DFT results

| crystal | symmetry | theory | volume [Å³/atom] |
|---|---|---|---|
| Fe2AsSb | Amm2 | PET-OMat-S (machine-learned potential) | 15.8 |